Calculated properties

Calculations on IrAuS4 (P2/m, no. 10) with DFT (r2SCAN) yield an elastic constant (C46) of -11.4 GPa.
With DFT (r2SCAN), we obtain for Al4AuPd3Ca2 (P-4m2, no. 115) a unscreened plasma energy of free electrons of 5.12 eV, a least unscreened plasma energy over polarisations of 4.23 eV, a lowest plasmon of 11.84 eV, a plasmonic quality −ε1/ε2 at 633 nm of 1.3, a sunlight absorbed by an opaque piece of 24 % and a daylight through a 10 nm film of 38 %.
Calculations on Ga2AsSe4 (P4/nnc, no. 126) with r2SCAN+rVV10 yield a distance to the next valence band of 0.00 eV.
Calculations on ScTaPt4 (C2/m) with DFT (r2SCAN) yield an interband ε2 (0.5 eV) of 54, an interband ε2 (0.75 eV) of 43, an interband ε2 (1 eV) of 30, an interband ε2 (1.25 eV) of 20, an interband ε2 (1.5 eV) of 19 and an interband ε2 (2 eV) of 16.